crystal	symmetry	system	functional	remark	result
V_In defect in the interface region of Al$_{2}$O$_{3}$ on In$_{0.5}$Ga$_{0.5}$As(110)	-	7.0 Å into In$_{0.5}$Ga$_{0.5}$As from interface 2, lower (110) face of In$_{0.5}$Ga$_{0.5}$As against Al$_{2}$O$_{3}$, site bonded to 4 As	r²SCAN	one site in one model; the same calculation in HSE06 missed its lab check	effective Hubbard correlation energy U of the defect at charge -1 0.07 eV; effective Hubbard correlation energy U of the defect at charge -2 0.29 eV
amorphous InGaZnO_x (In/Ga/Zn molar ratio 3/2/1)	-	O atom (bonded to 3 In and 1 Ga; 3.46 Å from the defect) at interstitial H (charge -1; as H on metal; nearest metals In at 1.8 Å, In at 1.9 Å, In at 2.7 Å, In at 3.0 Å and Zn at 3.2 Å)	HSE06 on r²SCAN geometries	such values missed their lab check; a learned potential made the glass; usually not the lowest form at this charge	C_Q(¹⁷O) 2.43 MHz
Σ7 (321)[-111] symmetric tilt grain boundary in fcc Cu	-	laterally clamped tension normal to the boundary at 0 K, bicrystal with 50 sites, least width 4.4 Å, boundary spacing 12 Å, 450 eV energy cutoff, clean bicrystal length as gauge length, tension counted positive	GGA-PBEsol	not fully relaxed	stress along the loading direction at 17.25% strain 12.3 GPa; stress along the loading direction at 18% strain 12.2 GPa; stress along the loading direction at 21% strain 11.7 GPa; stress along the loading direction at 24% strain 12.2 GPa
ordered Hf$_{0.5}$Zr$_{0.5}$O$_{2}$	Pc	H–F complex (H$_{i}$–F$_{O}$), O site, 1 Hf + 2 Zr neighbours at a mean 2.11 Å, net moment 0 μB at charge +2 and 1 μB at charge +1	HSE	one charge is never the lowest (negative U); the pair isn't bound at some charges; from an extrapolated curve; such barriers missed their lab check, and real ones can be far lower	classical electron-capture energy barrier from the crossing of the configuration-coordinate curves, initial charge +2 0.03 eV; Marcus activation energy for electron capture by the defect in charge state +2 0.05 eV
AlN (aluminum nitride)	-	vacancy–Zn complex (Va$_{N}$–Zn$_{Al}$), net charge -1, electron spin 1/2, roughly Cs local symmetry	HSE	-	sum of Al atomic spin populations 0.63 electrons; sum of N atomic spin populations 0.28 electrons; sum of Zn atomic spin populations 0.08 electrons
non-crystalline MgSiO$_{3}$	-	reaction Si-O + H2 → Si-H + H-O of one molecule with one Si-O bond, for cleavage of one 1.62 Å bond chosen for its low final-state energy, with attack on Si bound to 4 O and the leaving O bridging 1 Si and 2 Mg at 91° and 170° to the cleaved bond	transition-state theory on r²SCAN+rVV10	not checked against measurements; a learned potential made the glass; other bonds change too; may be several orders of magnitude too high; the search is unsure in glasses with a metal; no tunnelling or back reaction	common logarithm of the rate per bond in s⁻¹ at sorption equilibrium with 1 bar of gas at 25 °C -37.7
aqueous-phase reaction of HF with SiH$_{2}$(SiH$_{3}$)-SiH$_{3}$ (Si cluster model) that breaks the Si-Si bond	-	plus 2 explicit H2O, etchant conc. 1 M, proceeding associatively	PBE0-D3(BJ)/SMD//B3LYP-D4	this method missed its lab check	free energy of the pre-reaction complex with respect to the isolated reactants at 25 °C 26.4 kJ/mol; free energy of TS1 with respect to the isolated reactants at 25 °C (Si–F formation with 2 H transfers) 115.2 kJ/mol; ΔG(INT) vs. separated reactants (adduct, 25 °C) 108.4 kJ/mol; free energy of the second transition state (Si–Si bond breaking with hydrogen transfer) with respect to the isolated reactants at 25 °C 120.3 kJ/mol; ΔG$_{PC}$ relative to isolated reactants (T = 25 °C) -26.2 kJ/mol
ligand-exchange pathway from TiF$_{4}$ + TiCl$_{4}$ to TiClF$_{3}$ + TiCl$_{3}$F in the gas phase	-	-	PW6B95-D3(BJ)//ωB97X-D3(BJ)	not checked against measurements	reaction enthalpy ΔH$_{r}$ (298 K) 4.6 kJ/mol
interstitial H near the interface of nitrided SiO2 on Si(110)	-	9.4 Å into the Si from interface 1, bonded to 2 Si at charge +1, bonded to 1 Si at charge -1	HISS	one site in one model; shallow levels aren't counted; its depth differs with its charge	q(E$_{F}$ = E$_{VBM}$), Si 1 e; stable charge state with the Fermi level at the conduction band minimum of Si -1 e
Ni(CH$_{2}$CHCH$_{2}$)$_{2}$ adsorbed on the NiSi (010) facet terminated by nickel and silicon (b axis shortest, c axis longest)	-	-	rev-vdW-DF2	this method missed its lab check; some starts fell apart, so it may be short-lived	binding energy to the surface (negative if bound) -3.43 eV; ΔE$_{f}$ (vs. Ni(s), CH$_{4}$(g), H$_{2}$(g)) 3.88 eV
N2H4 adsorbed on bare β-Si3N4(0001)	-	coverage 0.67 per nm², intact	r²SCAN+rVV10	the surface is metastable, as it has a lower form	Q$_{Bader}$(adsorbate), net 0.00 e; ΔE$_{vac}$ on adsorption -0.46 eV
Si(111), with one H on each top Si atom, after 7.8 exchanges per nm² of H for F	-	one impact of a neutral 50 eV Ar atom, incident along the normal, aimed at a point 0.1 Å from the highest Si atom, on a line that passes 0.10 Å from F 1.6 Å above the top and 0.10 Å from Si at the top, slab at 0 K, at the moment of the greatest force on the projectile	r²SCAN molecular dynamics	one trajectory, not a mean	force on the incident particle 51.4 eV/Å; distance between the projectile and the nearest F atom 1.27 angstrom; projectile's kinetic energy 15.98 eV